Simulation summary

Compound, Symmetry, Theory, Shortest Rh–X distance (X in the first shell) [Å], Maximum distance from Rh to its first-shell neighbors [Å]
RuRhCo2, C2/m, GGA-PBE, 2.591, 2.631
Ru5Rh, "C2/m, #12", r2SCAN meta-GGA, 2.680, 2.712